Calculated properties

transition-state theory on r²SCAN+rVV10 gives the reaction OH* + Si(nBu)(OH)3 → C4H11O3Si* + H2O (Si(nBu)(OH)3 = butyltrihydroxysilane) on amorphous SiO2 with 4.1 OH per 100 Å² of surface (1.45 nm² supercell, gas pressure 10 Pa) (remark: this method missed its lab check on sticking probabilities; one patch of a glass that a learned potential made; the adsorbed and transition states count from slightly different forms of the surface; the reference surface relaxed to a lower form; the slab has a lower form; with estimated vibrations) a log10(net TOF / s⁻¹) at 150 °C, without competing reactions of -1.4, a log10(net TOF / s⁻¹) at 250 °C, without competing reactions of -1.6, a log10(net TOF / s⁻¹) at 350 °C, without competing reactions of -1.8 and a log10(net TOF / s⁻¹) at 450 °C, without competing reactions of -1.9. PBE0-D3(BJ) on r²SCAN+rVV10 geometries gives the reaction In-O + H2O → In-OH + H-O of one molecule with one In-O bond in amorphous InGaZnO4 (at one 2.09 Å bond picked as typical, with the attacked In bonded to 5 O, and the leaving O to 1 Ga, 1 Zn and 1 In at angles of 102° and 137° to the bond) (remark: a learned potential made the glass; the attacked bond doesn't fully break) a calculated Γ-point band gap of the cell at the transition state of 3.34 eV. B2GP-PLYP-D3(BJ)//ωB97X-D3(BJ) predicts that the gas-phase dissociation Zr(O)H2 → ZrH2 + O (remark: not checked against measurements) has an energy required to break the bond at T = 0 K of 8.05 eV. RPBE predicts that a Ru monomer on bare RuAl(110) (unreacted adsorbed state) (remark: the same calculation in r2SCAN+rVV10 missed its lab check) has an E_bind vs. free atom (> 0 if bound) of 4.56 eV. rev-vdW-DF2 gives IrCl2 on the Al/Ir-terminated (110) surface of IrAl a nearest-neighbour Ir_ads–Al_surf distance of 2.38 Å, a minimum Ir(ads)-Ir(surf) bond distance of 2.81 Å, a nearest-neighbour Cl_ads–Ir_surf distance of 2.50 Å and a d(Ir–Cl) in the adsorbate of 2.29 Å. PBEsol ΔSCF on r²SCAN+rVV10 geometries predicts that a surface Ti atom (bonded to 5 N, and to N of the adsorbate; 0.1 Å below the adsorbate-free surface's top heavy atom) beside intact adsorbed imidazole on bare TiN (100) substrate (adsorption density 0.86 nm⁻²) (remark: its lab check passed, but had no case like this; the hole is probably overscreened in this small cell) has a ΔE_B(Ti 2p3/2) relative to the substrate line of 0.12 eV. r²SCAN+rVV10 predicts that Ge:Hf0.5Zr0.5O2, monoclinic P21/c, with Ge on 6.25% of cation sites and uncompensated V_O on 1.56% of O sites (fully relaxed, single Hf15Zr15Ge2O63 SQS) (remark: not checked against measurements) has a shortest lattice parameter of the pseudocubic cell of 5.101 Å, a middle pseudocubic lattice parameter of 5.186 Å and a maximum pseudocubic lattice parameter of 5.296 Å. CCSD(T)//ωB97X-D3(BJ) predicts that the gas-phase dissociation MoCl4I → MoCl3I + Cl (remark: not checked against measurements; some of this molecule's thresholds have a large triples correction) has an energy required to break the bond at T = 0 K of 1.90 eV. r²SCAN+rVV10 on r²SCAN geometries gives an isolated La atom dissolved in a-SiOₓ of composition x = 1.5 (mean over the most stable site of each cell) (remark: not checked against measurements; the glass is a bond-switching model) a transition level (+3/+1) above E_v of 0.29 eV and a donor level (+1/0) above E_v of 2.25 eV. r²SCAN-D4//ωB97X-D3(BJ) gives the gas-phase dissociative electron attachment e⁻ + IrCp(PH3) → Ir(PH3)⁻ + Cp (remark: not checked against measurements; a ground state's spin is unsure) a thermochemical threshold E_th(0 K) of 2.48 eV. transition-state theory on optB88-vdW//r²SCAN+rVV10 predicts that the reaction [C4H9O3P]H* + Mo(NtBu)2(NMe2)2 → [C4H9O3P]Mo(NtBu)2(NMe2)* + HNMe2 (Mo(NtBu)2(NMe2)2 = bis(tert-butylimido)bis(dimethylamido)molybdenum) at a full inhibitor layer of butylphosphonic acid (bound by BuPO3H2 + OH* → PC4H10O3* + H2O; 5.4 per nm²), less one molecule per cell, on amorphous Al2O3 with 7.2 OH per 100 Å² of surface (1.11 nm² supercell, gas pressure 10 Pa) (remark: not checked against measurements; a chelated product may be lower; an upper limit; crowded by its periodic images; one patch of a glass that a learned potential made; the reference layer relaxed to a lower form; the slab has a lower form; with estimated vibrations) has a log10(net TOF / s⁻¹) at 150 °C, without competing reactions of 4.2, a log10(net TOF / s⁻¹) at 250 °C, without competing reactions of 4.1 and a log10(net TOF / s⁻¹) at 350 °C, without competing reactions of 4.1. r²SCAN+rVV10//rev-vdW-DF2 gives Al(CH2CHCH2)I* dissociation to Al(CH2CHCH2)* + I* on the CoAl(110) surface exposing both Al and Co (remark: the same calculation in rev-vdW-DF2 missed its lab check; the slab's lower magnetic state isn't used) an activation barrier relative to the adsorbed reactant of 0.09 eV. r²SCAN on HSE06 geometries predicts that C on Si's site next to Zn on Si's site in diamond cubic Si [Fd-3m] (charge 0, spin 1, about C3v symmetry, nucleus: Si with 4 Si at 2.35 to 2.37 Å, 2.35 Å from the atom with the most spin, mean of 3 alike) (remark: the isotropic part lacks core polarization) has a Fermi-contact hyperfine coupling a for silicon-29 of 2.65 MHz and an anisotropic ²⁹Si hyperfine constant b (A∥ = a + 2b) of -0.58 MHz. r²SCAN + Boltzmann transport with a constant mean free path gives Cr3Si-type Nb3Sb (DFT-r2SCAN optimised crystal structure) (remark: this method missed its lab check; the mean Hall coefficient's sign depends on the scattering that is assumed; the bands' parts of the mean Hall coefficient nearly cancel, so unequal scattering could change even its sign) an ordinary Hall coefficient R_0 in the weak-field limit at 295 K (negative for electron-like carriers) of 5.01 ×10⁻¹⁰ m³/C. r²SCAN+rVV10 predicts that single Ni atom on free-standing monolayer 1H-WSe2 with a V_WSe3 vacancy complex (one W and three neighbouring Se, cut from the upper face) (remark: not checked against measurements; the atom falls into the opening, which then holds it; leaving the opening costs more) has a permeation barrier through the sheet from the upper side, relative to the adsorption site where the atom lands of 0.00 eV and an E_b(bottom→top) through the sheet, referenced to the landing site of 0.00 eV. DFT-r2SCAN predicts that substitutional tungsten on the nickel site in cubic NiAl [Pm-3m] (remark: not checked against measurements) has a formation energy relative to the most stable W site in the extreme Ni-rich limit, where a native defect has zero formation energy of 1.48 eV, a formation energy relative to the most stable W site in the extreme Al-rich limit, where a native defect has zero formation energy of 0.00 eV and a relative formation energy of W (most stable site = 0) at chemical potentials midway between the two limits of 0.45 eV. r²SCAN+rVV10 gives HfO2:Sm (12.5 cat%) in the monoclinic P21/c phase with compensating V_O on 3.12% of sites (fully relaxed, single Hf28Sm4O62 SQS) a mass density ρ of 9.700 g/cm^3 and an effective infrared-active mode frequency of 330 cm⁻¹. r²SCAN+rVV10 gives polar orthorhombic (Pca21) ZrO2 with La on 6.25% of the cation sites and compensating vacancies on 1.56% of the O sites ((001) film, -3% epitaxial strain, one Zr30La2O63 SQS supercell) an ECN(La) of 6.8, a mean La bond length of 2.399 Å, an ECN(Zr) of 6.6, a mean Zr bond length of 2.122 Å, an ECN(O) of 3.3 and a mean O bond length of 2.124 Å. r²SCAN on r²SCAN+rVV10 geometries predicts that a Si atom (in C3H9Si; bonded to 3 C, and to N of the surface) of reacted SiHMe3 (split into C3H9Si (on N) and H (on Si)) on amorphous Si3N4 with 4.3 NH2 and 4.3 NH per nm² (coverage 0.86 per nm²) (remark: one small patch, and a learned potential made the glass; the surface is metastable, as it has a lower form; other products may be lower) has a net Bader charge of the silicon atom in the ground state of 2.87 e, a net Bader charge of the core-ionized silicon atom, core-hole charge included of 2.13 e and a Bader electron gain ΔN of the adsorbate in response to core ionization (overestimates the transferred charge) of 0.30. DD-RSH-CAM predicts that arsenic at an interstitial site in monoclinic B4C [Cm] (remark: a lower state may be missing; a further charge may be stable; this method missed its lab check) has a lowest stable net charge of -3 e. DFT-PBEsol gives Mn substituting for Sc at the Σ5 (310)[001] symmetric tilt grain boundary in L12 Al3Sc (segregant areal density 1.89 nm^-2) a m_Mn, magnetic moment of the Mn solute of 2.69 Bohr magnetons. DFT-HSE06 gives an O vacancy near the interface of orthorhombic Hf0.5Zr0.5O2(100) on amorphous SiO2 (4.5 Å into the orthorhombic Hf0.5Zr0.5O2 from interface 2, at a site bonded to 1 Hf + 2 Zr) (remark: one site in one model; this method missed its lab check) a vertical level above valence band of orthorhombic Hf0.5Zr0.5O2 (charge +1 to 0) of 4.96 eV, an E_relax after vertical transition (+1 → 0) of 0.93 eV, a vertical level above valence band of orthorhombic Hf0.5Zr0.5O2 (charge 0 to +1) of 3.06 eV, an E_relax after vertical transition (0 → +1) of 0.97 eV and a configuration-coordinate difference ΔQ between the +1 and 0 charge states of 3.0 amu^½ Å. DFT-r2SCAN predicts that an O atom (bonded to 2 In and 2 Zn; 3.82 Å from the defect) at an O vacancy holding one H (charge +1; as H on metal; the missing O was bonded to 1 In and 2 Zn; nearest metals Zn at 1.9 Å, In at 2.0 Å, Zn at 2.0 Å, In at 3.2 Å and Zn at 3.3 Å) in amorphous In-Zn oxide (In:Zn = 1:2) (remark: not checked against measurements; a learned potential made the glass; without the cell's charged background, about 0.2 eV higher per unit of positive charge; with the core hole its sign may differ) has a ΔE_B(O 1s, initial state) with respect to the pristine-film O average of 0.47 eV and an initial-state O 1s core-level binding energy shift relative to the same atom in the defect-free structure of 0.11 eV. r²SCAN+rVV10 gives polar orthorhombic (Pca21) ZrO2 with Se on 1.56% of the anion sites (supercell of Zr32O63Se, σ_ij = 0 for all components) an ECN(Zr) of 6.7, a mean Zr bond length of 2.152 Å, an ECN(O) of 3.4, a mean O bond length of 2.149 Å, an ECN(Se) of 3.5 and a mean Se bond length of 2.543 Å. transition-state theory on CCSD(T)//PBE0-D3(BJ) gives the gas-phase reaction GaH2(NMe2) → GaH3 + MeN=CH2 (remark: not checked against measurements) a log10 of the first-order rate coefficient at the high-pressure limit, in s⁻¹, at 200 °C of -4.8, a log10 of the first-order rate coefficient at the high-pressure limit, in s⁻¹, at 300 °C of -1.6 and a log10 of the first-order rate coefficient at the high-pressure limit, in s⁻¹, at 400 °C of 0.7. ωB97M-V/SMD//B3LYP-D4 with 12 explicit outer waters predicts that [Cu(H2O)4]⁺(aq) + CHO2⁻(aq) ⇌ [Cu(CHO2)(H2O)3](aq) + H2O (ligand, in any protonation state: formate) (remark: this method missed its lab check; the method's mean absolute error on like measurements is 1.8 log units) has a log10 of the complex formation constant at 25 °C of 1.8 and a standard Gibbs energy of reaction (Δ_rG°) at 25 °C of -10.0 kJ/mol. DFT-r2SCAN predicts that a freestanding nanowire (growth direction [001], diameter 0.55 nm) of orthorhombic TiSi2 [Cmcm] (6-atom Ti2Si4 repeat unit) has a bond deficit of the ideal cut normalised to the bulk bond count (r_cut = 3.1 Å) of 38 % and a fraction of undercoordinated atoms in the ideal bulk-cut structure of 100 %. LAK on r²SCAN geometries gives an O atom (bonded to 1 In, 1 Ga and 1 Zn; 3.19 Å from the defect) at an O vacancy holding one H (charge -1; as H on metal; the missing O was bonded to 1 In and 2 Zn; nearest metals Zn at 1.6 Å, Zn at 1.9 Å, In at 2.0 Å, Zn at 3.0 Å and Zn at 3.1 Å) in amorphous In-Ga-Zn oxide (In:Ga:Zn = 1:1:2) (remark: such values missed their lab check; a learned potential made the glass; it may ionize in a larger cell; metals trap two of the electrons, and in HSE06 such forms are almost never as stable as charge +1) an electric quadrupole coupling constant C_Q of the O-17 nucleus of 4.09 MHz. RPBE on rescaled r²SCAN geometries predicts that a freestanding 0.69 nm (110) film of cubic PtAl [P213] (12 atomic planes, both surfaces truncated at the Al plane 0.65 Å above the next Al/Pt plane) (remark: this method missed its lab check on elements' work functions) has a work function of 4.50 eV. transition-state theory on r²SCAN+rVV10 predicts that the reaction HfCl4 → HfCl3* + Cl* at a full inhibitor layer of benzotriazole (bound by benzotriazole → C6H4N3* + ½ H2; 4.7 per nm²), less one molecule per cell, on bare Cu(111) (1.48 nm² cell, gas at 10 Pa) (remark: not checked against measurements; the inhibitors move aside, over an unknown barrier; with estimated vibrations) has an E_a(from adsorbed state, 250 °C) in the Arrhenius rate law of 1.21 eV, a log10 of the attempt frequency for reaction from the adsorbed state in s⁻¹ at 250 °C of 13.1, a log10(k/s⁻¹) from the adsorbed state at 250 °C of 1.4, a log10 of the rate constant of the reverse reaction in s⁻¹ at 250 °C of 12.5 and a log10(r_fwd / s⁻¹) per site at 250 °C, reverse reaction neglected of 1.4. r²SCAN+rVV10 predicts that Co(0001) with adsorbed NH and no other surface species or termination layer (intact molecule, surface coverage 1.19 nm^-2) has an E_def,surf of 0.22 eV, an E(adsorbate in adsorbed geometry) − E(relaxed free adsorbate) of 0.02 eV, an E_int between the deformed adsorbate and surface of -4.95 eV, a change in nonlocal dispersion energy on adsorption of -0.14 eV, a zero-point energy change upon adsorption (ΔZPE) of 0.18 eV and a harmonic wavenumber of the highest-frequency adsorbate mode of 3501 cm⁻¹. harmonic transition-state theory on optB88-vdW//rev-vdW-DF2 gives the reaction Ta(NH)Cl2* → Ta(HCl)NCl* on N-terminated ε-TaN(10-11) (remark: the same calculation in rev-vdW-DF2 missed its lab check on barriers; only an estimate, as no saddle converged; further bonds break past the saddle) a log10(k_1/s⁻¹), forward step, T = 200 °C of -12.8, a log10(k_1/s⁻¹), forward step, T = 300 °C of -8.2, a log10(k_1/s⁻¹), forward step, T = 400 °C of -4.9 and a log10 of the reverse rate constant in s⁻¹ at 300 °C of 11.5.